First-principles data

Al-terminated Ni$_{2}$Al$_{3}$(10$\bar{1}$1) slab with adsorbed acac, 1.21 nm² cell, acac: acetylacetonate by rev-vdW-DF2 -> work function of the adsorbate-covered surface at 0.8 per nm² 3.47 eV, layer-averaged Bader charge of the adsorbates at a surface density of 0.8 nm⁻² -2.54 e, work function of the adsorbate-covered surface at 1.7 per nm² 3.24 eV, layer-averaged Bader charge of the adsorbates at a surface density of 1.7 nm⁻² -2.55 e, work function of the adsorbate-covered surface at 2.5 per nm² 2.99 eV, layer-averaged Bader charge of the adsorbates at a surface density of 2.5 nm⁻² -2.59 e
Al3Hf [I4/mmm], free-standing 1.49 nm diameter [100] nanowire, D022 structure, 40 atoms per repeat, as Al30Hf10 by RPBE on rescaled r2SCAN geometries (remark: this method missed its lab check on elements' work functions; partly reconstructed from the ideal cut) -> work function 3.78 eV